First-principles data

| Compound | System | Theory | Remark | Calculated dopant-induced band-gap change ΔE_g between host-derived band edges [eV] |
|---|---|---|---|---|
| HfS2 (P-3m1) with Ta on 4.17% of the Hf sites (6.2×10²⁰ cm⁻³) | bulk layered crystal, periodic array of neutral dopants, at the undoped r2SCAN+rVV10 lattice, site symmetry -3m, no spin-orbit coupling | TASK on r2SCAN+rVV10 geometries | not checked against measurements; another form is close in energy, and other methods may prefer it; other states lie between the host-like edges | -0.049 |